First-principles data

Calculations on TiNbIr2Co2 (Amm2) with HSE06 (remark: doubtful: it includes the strain energy of another functional's geometry) yield an energy of mixing from NbIrCo and TiIrCo in the P63/mmc structure of -6.202 meV/atom.